First-principles data

Mn2HgCd (Fm-3m), +2.4% uniaxial strain along [111] by LDA (VWN) → net spin moment 0.00 Bohr magnetons per atom
CrPSe4, 2D sheet, biaxial in-plane strain ε = +3% by PBEsol → net spin moment 0.50 Bohr magnetons per atom
Ba3CaCo2O6 (Cm) by r²SCAN → net spin moment 0.00 Bohr magnetons per atom
BFO (P4mm), pressure: 3 GPa by HSE06 → net spin moment 0.00 Bohr magnetons per atom; vs experiment: BiFeO3 (perovskite): saturation moment per atom = 0.01 μB (in a saturating field, 5 K, weak ferromagnetism of canted antiferromagnet, epitaxial film, SQUID magnetometry)
TiFeTe4 (P2/m) by rVV10 → net spin moment 0.00 Bohr magnetons per atom
Fe2CoPt (Amm2), +3% strain applied along the [001] axis by AM05 → net spin moment 1.91 Bohr magnetons per atom
Mg2Mn3O8 (Pmn21) by r²SCAN → net spin moment 0.69 Bohr magnetons per atom
Mn3Co9O16 (P-4m2) by r²SCAN → net spin moment 0.07 Bohr magnetons per atom
LuFe6Ge3Si3 (P-6m2), +2.4% strain applied along the [0001] axis by PBE → net spin moment 0.61 Bohr magnetons per atom
Cu3Co (P4/mmm) by PBE → net spin moment 0.38 Bohr magnetons per atom
WTi2VSe8 (Cmm2) by r2SCAN+rVV10 → net spin moment 0.23 Bohr magnetons per atom
EuAgBi (P63/mmc) by LDA → net spin moment 2.32 Bohr magnetons per atom
MnCoS (F-43m) by PBE → net spin moment 1.33 Bohr magnetons per atom
WVS2Te2 (P-6m2) by optB86b-vdW → net spin moment 0.16 Bohr magnetons per atom
L10 NiPt (P4/mmm), magnetic moments reversed on every other (001) plane by RPBE (remark: doubtful: the cell isn't fully relaxed) → net spin moment 0.00 Bohr magnetons per atom; vs experiment: NiPt (disordered, Fm-3m): saturation moment per atom = 0.25 μB (disordered, vibrating sample magnetometer)
MgCr4Te8 (R-3m) by HSE06 → net spin moment 0.88 Bohr magnetons per atom
neodymium hexaboride (Pm-3m), pressure: 2.5 GPa by PBEsol → net spin moment 0.49 Bohr magnetons per atom
CoFe (Pm-3m), +3% uniaxial strain along [111] by RPBE → net spin moment 2.28 Bohr magnetons per atom; vs experiment: unstrained CoFe (Pm-3m): saturation moment per atom = 2.4 μB (nearly complete atomic order)
Mn3ZnC (Pm-3m), ferromagnetically ordered by PBEsol → net spin moment 1.30 Bohr magnetons per atom; vs experiment: Mn3ZnC (cubic perovskite, Pm-3m): saturation moment per atom = 0.942 μB (ferromagnetic cubic phase, extrapolated from 231 K)
FeMnO2 (C2/m) by PBE → net spin moment 0.00 Bohr magnetons per atom
LaFe2BSi (Cmcm) by PBE → net spin moment 0.42 Bohr magnetons per atom
Pb3CoRhO6 (C2/c) by PBE+U → net spin moment 0.22 Bohr magnetons per atom
CdCl2-type nickel(II) chloride (R-3m), (0001) in-plane biaxial strain of +2% by TASK → net spin moment 0.67 Bohr magnetons per atom
CuV2S4 (Fd-3m), pressure: 3 GPa by HSEsol → net spin moment 0.43 Bohr magnetons per atom